Calculated properties

non-crystalline SiO2 with 4.1 surface OH groups per square nanometer, reaction O-H* + Ru(EtCp)2 → O-Ru(EtCp)* + EtCpH (Ru(EtCp)2 = bis(ethylcyclopentadienyl)ruthenium) at a full inhibitor layer of trimethoxy(propyl)silane (bound by Si(nPr)(OMe)3 + H* → SiC5H13O2* + CH4O; 2.8 per nm²), A = 1.45 nm² per cell by optB88-vdW//r2SCAN+rVV10 (remark: not checked against measurements; from a constrained structure, not a true saddle; one patch of a glass that a learned potential made; the slab has a lower form) => saddle-point energy relative to the isolated reactants 5.92 eV, E_TS − E_IS, with the adsorbed state as initial state (IS) 6.78 eV
reactant complex of the gas-phase reaction Al(CH3CH(CH3)O)(CH3)2 + Si(CH3)(OSiH3)3 → Al(CH3)3 + Si(OSiH3)3(OCH(CH3)2), singlet; second reactant: a molecular model of a methyl; surface modeled: a low-k organosilicate by r2SCAN-D4//ωB97X-D3(BJ) (remark: not checked against measurements) => enthalpy change from the free reactants at 298 K -88.0 kJ mol⁻¹
breakup of the free negative ion BaCl⁻ into atomic barium and Cl⁻ by ωB97M-V//ωB97X-D3(BJ) (remark: not checked against measurements) => dissociation energy at 0 K 1.98 eV
aminated m-HfO2(001) (3.8 bridging NH2/nm², 3.8 bridging OH/nm²), etch step *Hf + *OH + HF(g) + HF(g) → *Hf-F + HF(g) + H2O(g) (HF turning OH into H2O, with a second HF as the proton's relay), surface area of 1.06 nm² per cell by ωB97M-V//r2SCAN+rVV10 (remark: not checked against measurements; no saddle was found; other bonds change too; the surface is metastable, as it has a lower form) => overall barrier height with desorption, max(E_j − E_i) for state j after state i 1.87 eV
In(OH2) + Cl⁺ + 2e⁻ channel in the electron ionization of gas-phase InCl(OH2) by CCSD(T)//ωB97X-D3(BJ) (remark: not checked against measurements) => E_th (thermochemical, 0 K) 17.49 eV
amorphous form of HfF4, reaction Hf* + 4 F* + 4 Sn(acac)2(g) → Hf vacancy + Hf(acac)4(g) + 4 SnF(acac)(g) at a top Hf atom (originally bonded to 6 F), surface area of 1.39 nm² per cell by rev-vdW-DF2//r2SCAN+rVV10 (remark: r2SCAN+rVV10 missed its lab check on which materials etch; one site of one small amorphous model) => overall reaction energy, normalised to the number of atoms removed 1.53 eV
gas-phase dissociative electron attachment e⁻ + AlMe2(PH3) → AlMe(PH3) + CH3⁻ by r2SCAN-D4//ωB97X-D3(BJ) (remark: not checked against measurements) => E_th (thermochemical, 0 K) 2.50 eV
shorted FeCAP made of (001)-oriented Pca21 Hf0.5Zr0.5O2 and (0001)-oriented, zirconium-terminated ZrB2 electrodes, idealized single-domain stack with sharp interfaces, ordered alloy film of 8 cation planes, its in-plane lattice imposed on ZrB2 (AlB2 prototype), polarization taken as the change from cubic fluorite by RPBE on r2SCAN+rVV10 geometries (remark: the same calculation in r2SCAN+rVV10 missed its lab check; includes any change in the interface's bonding) => Φ_n(P away from electrode) − Φ_n(P toward electrode) 0.37 eV
amorphous Ga-Zn oxide (Ga:Zn = 5:1), O atom (neighbours Ga at 1.83 Å (which has 4 O), Ga at 1.93 Å (4 O), Ga at 2.13 Å (5 O), Zn at 2.24 Å (4 O)), defect-free, quenched sample 1 by r2SCAN (remark: not checked against measurements; a learned potential made the glass) => O 1s binding energy shift without final-state effects, relative to the O average in the defect-free film 0.48 eV
AlHF(ads) → AlF(ads) + H(ads) on NiAl(110) with mixed Al/Ni termination by RPBE//rev-vdW-DF2 => activation barrier relative to the adsorbed reactant 0.07 eV
tungsten silicide (WSi2) (space group I4/mmm), (102) surface plane, outer planes as cut: Si/W/Si/Si at depths of 0.0/0.4/0.8/1.2 Å, axes: 3.2 × 3.2 × 7.9 Å by RPBE//rev-vdW-DF2 (remark: not checked against measurements) => E_surf 2.16 J/m²
detachment of CH3C(CH2)C(CH2)CH2 from the Ru adatom of Ru(CH3C(CH2)C(CH2)CH2)* on Ru(10-15), with CH3C(CH2)C(CH2)CH2 remaining on the surface by optB88-vdW//rev-vdW-DF2 (remark: this method puts whole depositions too far uphill) => ΔE_rxn (species adsorbed separately) 0.23 eV
reaction TiCp2* → Ti(Cp)* + (Cp)* on Si-terminated C54-TiSi2(111) by harmonic transition-state theory on optB88-vdW//rev-vdW-DF2 (remark: the same calculation in rev-vdW-DF2 missed its lab check on barriers; DFT didn't follow the whole path) => log10 of the rate constant of the forward reaction in s⁻¹ at 200 °C 3.8, log10 of the rate constant of the forward reaction in s⁻¹ at 300 °C 5.3, log10 of the rate constant of the forward reaction in s⁻¹ at 400 °C 6.4
hydrogenated amorphous silicon nitride (a-SiN:H, 20 at.% H, Si44N62H26 supercell), reaction Si-N + H2S → Si-SH + H-N of one molecule with one Si-N bond, one site selected as typical, initial bond length 1.77 Å, attacked Si linked to 1 H and 3 N, leaving-group N to 3 Si at 106° and 126° to the bond being broken by r2SCAN+rVV10 (remark: this method missed its lab check on reaction energies; the glass is a bond-switching model; other bonds change too) => reaction energy relative to the gas-phase molecule and the pristine glass (negative = exothermic) 2.00 eV
a Si dangling bond (backed by three Si) near the interface of HfO2/SiO2 on Si(001), 0.4 Å into the Si from interface 1, the upper (001) face of Si against SiO2, total charge +1, reaction: Si-H + H on an anion → bare Si + H2 by r2SCAN (remark: one path at one site in one model; the reactants have a lower arrangement; the same calculation in HSE06 missed its lab check) => forward reaction barrier 1.01 eV
surface reaction CH3NH2* → CH3NH* + H* on the Si-terminated MnP-type RhSi(011) surface (axes b < a < c) by optB88-vdW//rev-vdW-DF2 (remark: not checked against measurements) => ΔE_rxn (species adsorbed separately) -0.01 eV
aluminium nitride (AlN) (space group P6_3mc), ordered substitutional alloy with Y occupying 1/2 of the Al sites, wurtzite, charge-neutral AlYN2 cell, space group P3m1, Y occupying entire (0001) planes, (10-10)[-12-10] shear with all other stress components relaxed by r2SCAN => strain normal to the shear plane at 15.7% shear strain 2.7 %, strain normal to the shear plane at 17.5% shear strain 3.2 %, strain normal to the shear plane at 21% shear strain 4.1 %
amorphous In-Ga-Zn-O (In:Ga:Zn = 2:2:1), Ga atom (bonded to 4 O; 2.61 Å from the defect) at interstitial H (charge +1; as a hydroxyl; nearest metals In at 2.3 Å, Ga at 2.6 Å, In at 2.6 Å, In at 2.7 Å and Ga at 2.9 Å) by HSE06 on r2SCAN geometries (remark: such values missed their lab check; a learned potential made the glass) => ⁷¹Ga NMR quadrupolar coupling parameter C_Q 12.3 MHz
bare Cu(111), bis(ethylcyclopentadienyl)ruthenium adsorbed on a full inhibitor layer of trichloro(propyl)silane (bound by Si(nPr)Cl3 → SiC3H7Cl2* + Cl*; 2.0 per nm²), less one molecule per cell,, 1.48 nm² cell by transition-state theory on rev-vdW-DF2//r2SCAN+rVV10 (remark: not checked against measurements; with estimated vibrations) => Arrhenius parameter E_a of molecular desorption at 250 °C 0.95 eV, base-10 logarithm of the rate constant for desorption of the intact molecule in s⁻¹ at 150 °C 6.9, base-10 logarithm of the rate constant for desorption of the intact molecule in s⁻¹ at 250 °C 9.1, base-10 logarithm of the rate constant for desorption of the intact molecule in s⁻¹ at 350 °C 10.5
amorphous In-Ga-Zn-O (In:Ga:Zn = 2:3:1), O atom (bonded to 3 Ga; 2.74 Å from the defect) at an O vacancy holding one H (charge -1; as H on metal; the missing O was bonded to 1 In and 2 Ga; nearest metals Ga at 1.6 Å, Ga at 2.2 Å, In at 2.5 Å, Ga at 2.7 Å and Ga at 3.5 Å) by r2SCAN (remark: not checked against measurements; a learned potential made the glass; it may ionize in a larger cell; metals trap two of the electrons, and in HSE06 such forms are almost never as stable as charge +1; without the cell's charged background, about 0.2 eV higher per unit of positive charge; with the core hole its sign may differ) => O 1s binding energy shift without final-state effects, relative to the O average in the defect-free film 0.30 eV, O 1s BE shift (initial state only, same atom, defective minus pristine) 0.00 eV
silicon-doped o-HfO2 (Pbcn), dopant content 6.25% of cation sites, ε_xx = ε_yy = -3% referred to the polar phase's (001) plane, this phase's own lowest-energy orientation, one SQS realization, Hf30Si2O64 by r2SCAN+rVV10 => effective coordination number of silicon 5.8, average length of bonds to Si 1.819 Å, effective coordination number of hafnium 5.8, average length of bonds to Hf 2.074 Å, effective coordination number of oxygen 2.8, average length of bonds to O 2.045 Å
amorphous In-Ga-Zn oxide (In:Ga:Zn = 5:1:3), In atom (with a share of the trapped electrons; neighbours O at 2.22, 2.22, 2.24 and 2.24 Å; nearest metal In at 2.75 Å; 3.97 Å from the defect) at interstitial H (charge -1; as a hydroxyl; nearest metals Zn at 2.6 Å, In at 2.6 Å, Zn at 3.0 Å, In at 3.0 Å and In at 3.2 Å) by r2SCAN ΔSCF (remark: not checked against measurements; a learned potential made the glass; it may ionize in a larger cell; metals trap two of the electrons, and in HSE06 such forms are almost never as stable as charge +1; includes a lasting rearrangement of the glass; without the cell's charged background, about 0.2 eV higher per unit of positive charge) => ΔBE(In 3d) relative to the In mean in the defect-free film -0.33 eV
gas-phase abstraction Ir(acac)(CO)2 + Cl → Ir(CH3C(O)CHC(CH2)O)(CO)2 + HCl, acac: acetylacetonate by ωB97M-V//ωB97X-D3(BJ) (remark: this method missed its lab check on activation energies) => enthalpy barrier at 298 K with respect to the free reactants on the doublet potential energy surface -6.0 kJ mol⁻¹
bare RuAl(110) surface, Al atom (bonded to H and N, and to 2 Ru of the surface) of intact adsorbed AlH3(NMe3), adsorbed at a surface density of 1.00 × 10¹⁴ per cm² by r2SCAN+rVV10 (remark: partly dissociated, with a bond stretched by over 18%) => d_Al-H 1.61 Å, d_Al-N 2.09 Å, d(Al–Ru_surf) 2.52 Å, height along the surface normal, measured from the adsorbate-free slab's topmost heavy atom 2.1 Å